Simulation summary

Q: What does rev-vdW-DF2 give for an adatom of H on the Se face on free-standing monolayer WSSe (Janus 2H)?
A: The equilibrium charge state at midgap is 0.00 e.